Formula & Space group & Case & Theory & Remark & Result & expt. \\
\hline
Y2TiPd9 & P4/mmm & neutral Pd vacancy (site 4 of 4), 24-atom cell & DFT-r2SCAN & - & average outward displacement of the defect's nearest neighbors -0.048 Å; maximum change in position of a host atom 0.191 Å & - \\
Co$_{6}$NiTi & Fm$\bar{3}$m & - & DFT-PBEsol & - & electronic DOS in a window of about ±0.4 eV centered on the Fermi energy 1.110 states/eV per atom; spin polarisation of the electronic states near the Fermi level -53.83 %; G$_{H}$ 92.96 GPa; aggregate Young's modulus Y (VRH) 244.5 GPa; highest spin magnetic moment among all atomic sites 1.430 μB; ΔH$_{mix}$ relative to TiCo$_{3}$ (Pm$\bar{3}$m) and NiCo$_{3}$ (Pm$\bar{3}$m) 58.90 meV atom⁻¹ & - \\
anticotunnite lithia(010) surface & - & 4.6 Å thin film & r²SCAN+rVV10 & doubtful: it includes the strain energy of another functional's geometry & surface energy γ 1.07 J m-2 & - \\
GaIn$_{2}$BiS$_{6}$(010) surface & P2$_{1}$/m & 7.6 Å thin film & DFT-r2SCAN & - & ionization potential (IP) 6.56 eV & - \\
Ti2ZnSn & P4/mmm & neutral Ti vacancy, 32-atom cell & DFT-r2SCAN & - & average outward displacement of the defect's nearest neighbors -0.028 Å; maximum change in position of a host atom 0.052 Å & - \\
ZrCu2In & Fm-3m & (110) surface, 6.7 Å film & SG4 & - & electronic DOS in a window of about ±0.2 eV centered on the Fermi energy 0.658 states/eV per atom & - \\
TiPtCuAl & F-43m & (110) surface, 10.8 Å film & DFT-PBEsol & - & work function 4.39 eV & - \\
Mg3GaAlN4 & Cc & Co substituting for Al, 1 in 4 & HLE17 & - & total spin magnetic moment of the cell 4.004 μB; highest spin magnetic moment among all atomic sites 2.538 μB & - \\
L12 trinickel aluminide & - & - & DFT (LDA) & - & net spin moment 0.15 μB per atom & saturation moment per atom = 0.0563 μB (magnetization measurement) \\
Li9NS3 & Pm-3m & Pb substituting for Li (8-fold site), 1 in 36 & DFT-PBEsol & doubtful: the moment doesn't fit the electron count, so bands are partly filled on this k-mesh & total spin magnetic moment of the cell 0.852 μB; highest spin magnetic moment among all atomic sites 0.054 μB & - \\
TiSc$_{4}$N$_{4}$(100) surface & I4/m & 10.4 Å thin film & DFT-HSE06 & - & electronic DOS in a window of about ±0.2 eV centered on the Fermi energy 0.335 states/eV per atom & - \\
iron(II) niobate (FeNb$_{2}$O$_{6}$) & C2/m & (001)-oriented surface, 11.9 Å thin film & r²SCAN+rVV10 & - & highest spin magnetic moment among all atomic sites 3.438 μB & - \\
AgRuTi$_{4}$(110) surface & P4/mmm & 6.4 Å thin film & DFT-HSE06 & - & work function 4.13 eV & - \\
CaAs$_{2}$(010) surface & P2$_{1}$/m & 7.5 Å thin film & HLE17 & - & computed energy gap 0.00 eV & - \\
GaFe & R$\bar{3}$m & lithium replacing iron (Li$_\text{Fe}$) (site 1 of 3), on 1 of 13 sublattice sites & DFT-r2SCAN & doubtful & ΔE$_{sub}$ 0.57 eV & - \\
RuSrGe$_{3}$ & P6$_{3}$/mmc & neutral germanium monovacancy (V$_\text{Ge}$), relative to the pure elements, supercell of 30 atoms & DFT-PBEsol & - & formation energy E$_{f}$ 1.74 eV & - \\
NbTaY$_{6}$O$_{14}$ & C2/m & neutral native niobium interstitial (Nb$_\text{i}$), supercell size: 44 atoms & DFT-r2SCAN & - & total spin magnetic moment of the cell 1 μB; highest spin magnetic moment among all atomic sites 0.469 μB & - \\
WAlO4 & Cmmm & Br substituting for W, 1 in 4 & SCAN & doubtful: the average over energy may be far from the value at the Fermi level itself, and can even change the other way & electronic DOS in a window of about ±0.4 eV centered on the Fermi energy 0.222 states/eV per atom & - \\
Pb4Cd2SnTe7 & Cm & Sb substituting for Pb (site 2 of 4), 1 in 12 & DFT-PBEsol & - & ΔE$_{sub}$ 0.81 eV & - \\
PtRh$_{2}$(0001) surface & P$\bar{3}$m1 & 19.9 Å thin film & TM & - & surface energy γ 2.82 J m-2 & - \\
Cu$_{3}$Gd$_{3}$Sb$_{4}$ & I$\bar{4}$3d & tin replacing antimony (Sn$_\text{Sb}$), on 1 of 16 sublattice sites & DFT-r2SCAN & doubtful & total spin magnetic moment of the cell 84.75 μB; highest spin magnetic moment among all atomic sites 7.077 μB & - \\
PtRhRu$_{3}$ & P3m1 & - & DFT-r2SCAN & - & electronic DOS in a window of about ±0.4 eV centered on the Fermi energy 1.049 states/eV per atom & - \\
AlAg$_{5}$ & P$\bar{6}$2m & - & PET-OMat-S (machine-learned potential) & - & volume 17.4 A^3/atom & - \\
RuTi$_{2}$ & I4/mmm & - & DFT-r2SCAN & - & volume 15.2 A^3/atom & - \\
ScAu2AgGa2 & P-3m1 & (11-20) surface, 6.7 Å film & SOGGA & - & work function 4.55 eV & - \\
D022 vanadium trialuminide & - & tungsten replacing aluminum (W$_\text{Al}$) (site 2 of 2), doped with 16.7% tungsten & DFT-HSE06 & - & electronic DOS in a window of about ±0.4 eV centered on the Fermi energy 0.420 states/eV per atom & - \\
PdNdGe$_{2}$ & Cmcm & - & PET-OMat-S (machine-learned potential) & - & volume 20.8 A^3/atom & - \\
ordered Bi$_{2}$S$_{2.5}$Se$_{0.5}$(010) surface & C2/m & 6.1 Å thin film & SCAN & - & computed smallest direct gap 0.822 eV & - \\
AlCu$_{3}$Ag$_{2}$ & - & thin film exposing the (001) face, film thickness ~13 Å, plane indexed on the ordered lattice, Ni replacing the outermost Ag atoms & DFT-r2SCAN & - & computed energy gap 0.00 eV & - \\
MoNb$_{5}$(110) surface & P4/mmm & 9.2 Å thin film & DFT-r2SCAN & - & work function 4.52 eV & - \\
lanthanum titanium trioxide (LaTiO$_{3}$) & R$\bar{3}$c & neutral interstitial helium (He$_\text{i}$), supercell size: 30 atoms & HSE12s & - & electronic DOS in a window of about ±0.4 eV centered on the Fermi energy 0.337 states/eV per atom & - \\
AgAu$_{2}$PdCa$_{4}$(11$\bar{2}$0) surface & R$\bar{3}$m & 12.6 Å thin film & DFT-r2SCAN & - & electronic DOS in a window of about ±0.2 eV centered on the Fermi energy 0.629 states/eV per atom & - \\